DFT results

When MgScTiCSn (space group Pmmm, No. 47) is calculated with RPA@r2SCAN, the energy of mixing from MgSc2CSn and MgTi2CSn in the P4/mmm structure is 18.02 meV/atom.